DFT results

According to r²SCAN, CuCsO (Cmcm) has an ε∞ (r2SCAN) of 3.81. According to r²SCAN, antifluorite Ca2Si has an ε∞ (r2SCAN) of 9.70.